{"formula": "Ce-doped anatase TiO2 (4 Ce replacing Ti per 8 f.u.)", "case": "one quasi-random cell, stress-free, space group P21, the ideal anatase cell's axes a ≤ b", "xc": "PBEsol", "remark": "the same calculation in r2SCAN+rVV10 missed its lab check; the anatase cell is probably only metastable; the anatase cell is partly reconstructed; functionals disagree on how polar it is", "polar soft-mode frequency ωSM along a [cm-1]": 367, "soft-mode frequency (E ∥ b) [cm-1]": 367, "c-axis soft-mode frequency [cm-1]": 124, "a-axis soft-mode contribution normalized to the a-axis ionic dielectric constant": 0.11, "soft-mode share of the b-axis lattice permittivity": 0.11, "soft-mode share of the c-axis lattice permittivity": 0.11}
{"formula": "aluminum nitride", "case": "nitrogen–hafnium complex (N_i–Hf_Al), charge -2, Cs symmetry, local vibrational mode: the 3rd highest of 3, mostly of atoms other than the defect's N", "xc": "r2SCAN", "harmonic ¹⁴N → ¹⁵N isotope shift for the defect N atom [cm-1]": -2.4, "harmonic mode shift Δν on ¹⁵N labelling of one ¹⁴N site 2.31 Å away from the defect N [cm-1]": -26.1}
{"formula": "amorphous In-Ga oxide (In:Ga = 2:1)", "case": "In atom (neighbours O at 2.07, 2.10, 2.12, 2.26 and 2.36 Å; H at 1.87 Å; nearest metal Ga at 3.04 Å; 1.87 Å from the defect) at interstitial H (charge -1; as H on metal; nearest metals In at 1.9 Å, In at 2.0 Å, In at 2.4 Å, Ga at 2.7 Å and Ga at 3.2 Å)", "xc": "LAK ΔSCF on r²SCAN geometries", "remark": "not checked against measurements; a learned potential made the glass; usually not the lowest form at this charge; without the cell's charged background, about 0.2 eV higher per unit of positive charge", "In 3d core-level binding energy shift relative to the In average in the defect-free film [eV]": -0.38}
{"formula": "layered hexagonal (held flat) Al0.75Sc0.25N with La on 16.7% of the cation sites", "case": "clamped to the wurtzite phase's (0001) plane at 0% biaxial strain, one quasi-random Al28Sc12La8N48 cell", "xc": "r²SCAN+rVV10", "volume per cation [Å³]": 24.29, "ratio of the c to the a lattice parameter": 1.474, "average biaxial film stress σf (compressive negative) [GPa]": -14.4}
{"formula": "gas-phase unimolecular decomposition of the WOCl4(OH2) cation to WCl4(OH2) + O⁺", "xc": "ωB97M-V//ωB97X-D3(BJ)", "remark": "not checked against measurements", "D(0 K) [eV]": 9.54}
{"formula": "AlCl2I* → AlClI* + Cl* on Al/Ni-terminated NiAl(110)", "xc": "harmonic transition-state theory on optB88-vdW//rev-vdW-DF2", "remark": "the same calculation in rev-vdW-DF2 missed its lab check on barriers", "log10 of the reverse rate constant in s⁻¹ at 300 °C, per site at unit coverages": 11.3, "log10 of the reaction probability per incident gas molecule at 300 °C": 0.0}
{"formula": "single Al adatom on the Al-terminated (001) surface of D0_22-Al3Nb", "case": "ideal cut, lowest-energy termination", "xc": "PBEsol", "remark": "the same calculation in r2SCAN missed its lab check on pure metals' adatoms; this ideal face wouldn't be stable in equilibrium", "migration energy barrier [eV]": 0.79, "migration barrier counted from the lowest metastable state on its path [eV]": 0.69}
{"formula": "H-containing amorphous SiBCN (8 at.% H, simulated as Si28B24N54C8H10)", "case": "one HF molecule, at one cell's bottleneck, centred 2.46 Å from the nearest atom of the undisturbed glass, closest contact H to C 1.97 Å", "xc": "r²SCAN+rVV10", "remark": "not checked against measurements; the glass is a bond-switching model; for the intact gas, which may also react with the glass; the gas reacts beyond the saddle", "permeation barrier (highest point on the lowest-barrier path through the glass, relative to the free gas) [eV]": -0.13, "migration barrier from the lowest-energy site to the highest saddle point on the most favorable path through the glass [eV]": 0.75, "ΔZPE (permeation barrier) [eV]": 0.06}
{"formula": "bixbyite In2O3", "sg": "Ia-3", "case": "Ca on In's site, on the 24d site with 6 O neighbours at a mean 2.19 Å", "xc": "HSE06", "remark": "this charge state isn't settled", "shortest Ca–O bond length, q = +1 [Å]": 2.23, "displacement of Ca from the lattice site in charge state +1 [Å]": 0.19, "shortest Ca–O bond length, q = -1 [Å]": 2.24, "displacement of Ca from the lattice site in charge state -1 [Å]": 0.01}
{"formula": "gas-phase dissociation TiH2Cl2⁺ (rearranged) → TiH2Cl⁺ (rearranged) + Cl", "xc": "ωB97M-V//ωB97X-D3(BJ)", "remark": "not checked against measurements; unsure, as CCSD(T) disagrees", "D(0 K) [eV]": 3.79}
{"formula": "amorphous In-Zn-O with In:Zn = 2:1", "case": "In atom (neighbours O at 2.07, 2.08, 2.11, 2.27 and 2.35 Å; nearest metal In at 2.94 Å; 2.29 Å from the defect) at an O vacancy (charge +1; the missing O was bonded to 4 In; nearest metals In at 2.0 Å, In at 2.3 Å, In at 2.4 Å, In at 2.8 Å and Zn at 3.7 Å)", "xc": "HSE06 on r²SCAN geometries", "remark": "a learned potential made the glass; the structure isn't a minimum in HSE06; it may ionize in a larger cell; this form is never the stable one in HSE06", "site-projected s spin magnetisation (PAW sphere) [electrons]": 0.002, "α minus β p-electron population in the atom's PAW sphere [electrons]": 0.003, "nd↑ − nd↓ in the atom's PAW sphere [electrons]": 0.003}
{"formula": "gas-phase reaction Ca(allyl)2 → Ca(allyl) + allyl", "xc": "ωB97M-V//PBE0-D3(BJ) in PySCF", "remark": "not checked against measurements", "bond-breaking enthalpy at 298 K [kJ mol⁻¹]": 258.2}